| Compound | Symmetry | Theory | Result |
|---|---|---|---|
| Ba6Sb3O | Cmc21 | r2SCAN+rVV10 | total DOS at the Fermi energy calculated with SOC 0.25 per eV per atom |
| monoclinic Pt2 Rh3 Ti4 | C2/m | DFT-r2SCAN | total DOS at the Fermi energy calculated with SOC 0.61 per eV per atom; atomization energy per atom with SOC 5.78 eV per atom |